Simulation summary

| Formula | Space group | Case | Method | Result |
|---|---|---|---|---|
| AsTa2 | Pnnm, no. 58 | - | r2SCAN+rVV10 | heat of formation -0.5 eV per atom |
| Ga2GeTe | I-42d, no. 122 | - | r2SCAN+rVV10 | lattice thermal conductivity along the most conductive direction at 300 K (BTE, r2SCAN) 11.05 W/(m·K); isotope effect P = κ_pure/κ_nat − 1 on the lattice thermal conductivity at 300 K in vdW-corrected r2SCAN 3.1 % |
| AlBiTe | Pnma, no. 62 | temperature: 600, bands: hse06, carriers: electrons, doping: 19 | AMSET without the carriers' screening of phonons (r2SCAN's bands fitted to HSE06's, with spin-orbit coupling) | relative contribution of polar optical phonons to electron scattering in the pure crystal at 600 K 75 %; polar optical phonon scattering rate of electrons in the pure crystal at 600 K 35.5 per ps; AMSET-predicted Seebeck coefficient α at 600 K for 10¹⁹ cm⁻³ electron doping -330 uV/K |
| C4MoSc2V | P6_3/mmc, no. 194 | - | r²SCAN | V/N 11 Å3/atom |
| Be4Se5Zn | Imm2, no. 44 | temperature: 300, grain: 20 | Boltzmann equation in PET-MAD, on a structure that the potential relaxed and DFT didn't | direction-averaged lattice thermal conductivity at 300 K from the phonon BTE with a machine-learning interatomic potential 29.22 W/(m·K); largest principal value of the lattice thermal conductivity tensor at 300 K (machine learning interatomic potential, phonon BTE) 37.50 W/(m·K); lattice thermal conductivity along the least conductive direction at 300 K (BTE, machine-learned potential) 22.03 W/(m·K); max/min LTC anisotropy at 300 K (MLIP-BTE) 1.70; average lattice thermal conductivity without isotope scattering at 300 K from the Boltzmann transport equation with a machine-learned interatomic potential 35.41 W/(m·K); average phonon linewidth-to-frequency ratio at 300 K from the Boltzmann transport equation with a machine-learned interatomic potential 0.39 % |
| NiMn(CO3)2 | R-3 | - | r2SCAN+U | calculated density 4.02 g/cm3; energy relative to competing phases 1 meV/atom |
| Ga2GeN4Zn | I-42m, no. 121 | temperature: 300 | Boltzmann equation in r2SCAN | r2SCAN BTE lattice thermal conductivity at 300 K, averaged over x, y and z 88.62 W/(m·K); lattice thermal conductivity along the least conductive direction at 300 K (r2SCAN) 87.0 W/(m·K); anisotropy factor κ_lat(max)/κ_lat(min) at T = 300 K from the BTE with the r2SCAN meta-GGA 1.06; r2SCAN Boltzmann-equation mean phonon linewidth relative to frequency at 300 K 0.39 %; relative coherence contribution to the lattice thermal conductivity at 300 K (BTE, r2SCAN) 0.20 % |
| Ni4TiZr7 | Imma, no. 74 | - | r²SCAN | bulk modulus B 122 GPa |
| LiNiCr(PO4)2 | Pc | - | r2SCAN+U | modulus of rigidity (G) 67 GPa; modulus of elasticity in tension 165 GPa |
| SbSe | P2_1/m, no. 11 | temperature: 300 | r2SCAN+rVV10 | r2SCAN BTE lattice thermal conductivity along c at 300 K 0.76 W/(m·K) |
| GaAlGeSiAs2 | P63mc | - | HSE | smallest HSE06 direct gap between the first and second conduction bands near the band edge (up to 5 eV) 0.00 eV; limited electron density-of-states effective mass (HSE06) 2.18 m₀ |
| Ba15O14 | R-3m, no. 166 | - | optB86b-vdW | net spin moment 0.0 μB/atom |
| Ti8C6N | Fm-3m | - | r²SCAN | calculated density 4.87 g/cm3; energy relative to competing phases 32 meV/atom; cohesion energy 6.95 eV per atom; total density of states (TDOS) at EF 0.35 per eV per atom |
| BeSe3Si | Cc, no. 9 | - | r2SCAN+rVV10 | calculated density 4.25 g/cm3; energy relative to competing phases 82 meV/atom; cohesion energy 3.96 eV per atom |
| AlCo4Mn2Sn(10-10) surface | R-3m, no. 166 | - | r²SCAN | specific surface energy 2.2 J/m^2 |
| Zr9S | Fddd | (102) surface | r²SCAN | specific surface energy 1.6 J/m^2 |
| Se2S | C2 | - | r2SCAN+rVV10 | lattice thermal conductivity along the most conductive direction at 300 K (BTE, r2SCAN) 2.25 W/(m·K) |
| SiTeTi | P-3m1, no. 164 | - | the Boltzmann equation for a metal (r2SCAN, scaled by Ziman's formula, with PBEsol's spin-orbit correction) | phonon contribution to the resistivity at 77 K from Ziman's formula with the r2SCAN functional and any spin-orbit coupling (SOC) correction 15.48 micro-ohm cm |
| Hf4O16Sn3Ti | P2, no. 3 | - | r²SCAN | energy relative to competing phases 39 meV/atom |
| Be2Ga3Ni6Ti | P4mm, no. 99 | - | r²SCAN | modulus of rigidity (G) 63 GPa; modulus of elasticity in tension 170 GPa |
| LiNbSiO5 | Pnma | - | r²SCAN | calculated density 3.74 g/cm3; energy relative to competing phases -6 meV/atom; cohesion energy 6.25 eV per atom |
| CCa2P6Tm6 | Fm-3m, no. 225 | - | a learned potential, Reuss's bound at 300 K, on a structure that the potential relaxed and DFT didn't | bulk modulus in the Reuss approximation at 300 K computed with a machine-learned force field 77.1 GPa |
| NiO6Pt2 | C2/c, no. 15 | temperature: 300, grain: 50 | r2SCAN+U | lattice thermal conductivity along the most conductive direction at 300 K (BTE, r2SCAN+U) 40.94 W/(m·K); average κL at 300 K without isotope scattering (r2SCAN+U, phonon BTE) 37.62 W/(m·K); four-phonon scattering fraction for heat-carrying modes at 300 K from the Boltzmann transport equation with r2SCAN+U 2.0 %; thermal-conductivity-weighted median phonon mean free path Λ50 at 300 K (Boltzmann transport, r2SCAN with Hubbard U) 298.2 nm; lattice thermal conductivity along the a axis at 300 K from the Boltzmann transport equation with r2SCAN+U 40.56 W/(m·K); r2SCAN+U phonon thermal conductivity in the b direction at 300 K from the Boltzmann transport equation 31.38 W/(m·K) |
| O6SiTeZn | P4_2nm, no. 102 | - | r²SCAN | V/N 10 Å3/atom |